First-principles data

r²SCAN+rVV10 predicts that the reaction HfI4 → HfI3* + I* at a full inhibitor layer of 3-hexyne (bound by hexyne → C6H9* + ½ H2; 2.7 per nm²), less one molecule per cell, on clean (111) facet of Cu (surface cell area 1.48 nm²) (remark: not checked against measurements; the inhibitors move aside, over an unknown barrier) has an energy of the transition state with respect to the separated reactants of -2.63 eV, an activation energy from the adsorbed state of 0.09 eV, a TS energy on the inhibited surface relative to that on the uninhibited surface, each at its best site of 0.00 eV and a ΔE_r for forming the adsorbed products from the non-interacting reactants of -3.07 eV.
HSE06 on r²SCAN geometries gives an In atom (neighbours O at 2.05, 2.06, 2.07 and 2.08 Å; nearest metal Ga at 3.31 Å; 4.29 Å from the defect) at an O vacancy (charge +1; the missing O was bonded to 3 In; nearest metals In at 2.1 Å, In at 2.4 Å, In at 3.2 Å, In at 3.3 Å and Ga at 3.5 Å) in amorphous oxide with a metal composition of In:Ga:Zn = 3:2:1 (remark: not checked against measurements; a learned potential made the glass; it may ionize in a larger cell; this method's Ga and In couplings were 30 to 70% too small in two measured radicals; the isotropic part lacks core polarization; this form is never the stable one in HSE06) a ¹¹⁵In isotropic hyperfine coupling constant of 341 MHz, a principal ¹¹⁵In hyperfine coupling constant of least magnitude of 337 MHz, a principal value of A(¹¹⁵In) with the second-largest magnitude of 338 MHz and a principal ¹¹⁵In hyperfine coupling constant of greatest magnitude of 347 MHz.